Simulation summary

HgNbI₆ (C2/m) was studied in r2SCAN+rVV10, where its me* at 13° from c equals 1.0 m_0 and its effective electron mass m*e (⊥ to that direction) equals 2.3 m_0.

Within DFT (r2SCAN), NaLi₂AgS₂ (Ibam) is found to have an electron effective mass along [100] of 0.47 m_0, an electron effective mass along the c axis of 0.59 m_0 and an effective electron mass in the b direction of 0.87 m_0.